Computed values

DFT-PBEsol run on B2 TaMo, (110)-oriented surface, d_slab = 9.0 Å finished: vacuum work function = 4.67 eV
DFT-PBEsol run on SrAlSi (space group P-6m2) finished: mean density of states in a window of roughly ±0.4 eV centred on EF = 0.391 states/eV per atom
PBE0 run on Zn6SeS2Te3 (space group #157) (remark: doubtful: it includes the strain energy of another functional's geometry) finished: Zn2SeTe–Zn2STe mixing energy (P3m1 endmembers as reference) = -1.210 meV per atom
revPBE run on Mg2GeSiO6 (space group #146), neutral missing oxygen atom (site 1 of 2), 40-site supercell, all Δμ = 0 relative to the elemental phases (remark: doubtful: it includes the strain energy of another functional's geometry) finished: defect formation enthalpy ΔHf = 4.32 eV
DFT-PBE run on C15 ScAl2 (remark: doubtful) finished: mean density of states in a window of roughly ±0.4 eV centred on EF = 0.546 states/eV per atom
DFT-PBE run on Al4P2S3, (11-20) surface slab, ≈8-Å-thick layer with the outermost S substituted by Se, indices in the ordered crystal's lattice basis finished: average nearest-neighbour interatomic distance = 2.354 Å, vertical height h between the lowest and highest atoms = 9.120 Å, nearest-neighbor distance between a substituted site and the rest of the film = 2.461 Å
DFT-PBEsol run on Cr2ICl2Br3, sheet finished: net spin moment = 0.75 Bohr magnetons per atom
r²SCAN+rVV10 run on GeSb2SeTe3 (space group #160), two-dimensional structure, number of layers: 1 finished: calculated energy band gap = 0.45 eV
DFT-r2SCAN run on VRh2Sn (space group #139), (100)-oriented surface, d_slab = 4.0 Å (remark: doubtful) finished: vacuum work function = 4.65 eV
DFT-r2SCAN run on TaWMo2S8 (space group #187) (remark: doubtful) finished: mean density of states in a window of roughly ±0.4 eV centred on EF = 0.167 states/eV per atom
DFT-PBEsol run on In2GaAlAs2N2 (space group #6) finished: mean density of states in a window of roughly ±0.4 eV centred on EF = 0.096 states/eV per atom
DFT-PBE run on PtNiGe2 (space group #11), (010)-oriented surface, d_slab = 5.4 Å (remark: doubtful: it includes the strain energy of another functional's geometry) finished: surface energy γ = 1.27 J/m²
LAK run on TaWS2Se2 (space group P3m1) finished: mean density of states in a window of roughly ±0.4 eV centred on EF = 0.330 states/eV per atom
DFT-PBE run on TiPdSi2 (space group #31), (100)-oriented surface, d_slab = 3.9 Å finished: surface energy γ = 1.23 J/m²
DFT (LDA) run on YTaBr4Cl4 (space group P2) finished: average electron effective mass = 1.59 m_0
HSE06@PBE run on GeSiO4 (space group #14), (010)-oriented surface, d_slab = 8.7 Å finished: ionization energy = 9.81 eV
HSE06@PBE run on GaAlN2 (space group #156), (11-20)-oriented surface, d_slab = 4.7 Å finished: calculated direct gap Eg,dir = 2.883 eV
DFT-r2SCAN run on Nb6CN2 (space group #162) finished: formation enthalpy = -0.94 eV atom⁻¹
DFT-PBEsol run on AuNiO2 (space group #115), chlorine dopant on an oxygen site (next to 4 Ni), x_Cl = 12.5% finished: mean density of states in a window of roughly ±0.4 eV centred on EF = 0.643 states/eV per atom
DFT-r2SCAN run on CdHg4Se4Te (space group #44), thallium dopant on a mercury site (site 4 of 4), 1 out of 12 (remark: doubtful: it includes the strain energy of another functional's geometry) finished: substitutional energy = 0.27 eV
SevenNet-0 (machine-learned potential) run on Al2PAs (space group #8), (010)-oriented surface, d_slab = 7.9 Å finished: surface energy γ = 0.69 J/m²
DFT-r2SCAN run on Co3Al8 (space group #12), neutral missing cobalt atom (next to 11 Al and 1 Co), calculated in a cell of 33 atoms finished: mean density of states in a window of roughly ±0.4 eV centred on EF = 0.388 states/eV per atom
DFT-r2SCAN run on RuCo5 (space group #10), (001)-oriented surface, d_slab = 18.6 Å finished: vacuum work function = 5.08 eV
DFT-PBEsol run on LaNbO4 (space group #88), (001)-oriented surface, d_slab = 5.7 Å finished: E_vac − E_CBM = 2.60 eV
DFT-PBE run on wurtzite InP (space group P63mc), neutral In-on-P antisite, 36-atom cell finished: calculated HOMO-LUMO gap = 0.000 eV
r²SCAN+rVV10 run on HfTaTe4 (space group #10), bismuth dopant on a tellurium site (next to 2 Hf and 1 Ta), 1 out of 16 (remark: doubtful: it includes the strain energy of another functional's geometry) finished: substitutional energy = 1.41 eV
PBE0 run on rhombohedral SbI3 (space group R-3), Si substituting for Sb, under -0.5% of biaxial strain in the (0001) plane, 1 in 8 finished: calculated HOMO-LUMO gap = 1.493 eV, total magnetization of the cell = 1 Bohr magnetons, highest spin magnetic moment among all atomic sites = 0.212 Bohr magnetons
DFT-PBE run on wurtzite ZnSe, aluminum dopant on a zinc site, 5.56% Al-doped, under +2% (0001) epitaxial strain finished: unit cell dimension a = 4.131 Å, c lattice constant = 6.552 Å, mean distance between the dopant and its 4 nearest neighbours = 2.470 Å, relative variation of the volume per atom = -0.114 %
DFT (LDA) run on ScGe2SbTe5 (space group P3m1) (remark: doubtful: it includes the strain energy of another functional's geometry) finished: formation enthalpy = -0.39 eV atom⁻¹
DFT-r2SCAN run on Cd4SSeTe2 (space group #160) finished: average electron effective mass = 0.09 m_0
DFT-HSE06 run on CrPS4 (space group C2/m), sheet, 1 layer finished: highest spin magnetic moment among all atomic sites = 3.051 Bohr magnetons
DFT (LDA) run on HfS3 (space group P21/m), Sc substituting for Hf, under +1.5% of biaxial strain in the (001) plane, 1 in 8 (remark: doubtful) finished: total magnetization of the cell = 0.001 Bohr magnetons, highest spin magnetic moment among all atomic sites = 0.000 Bohr magnetons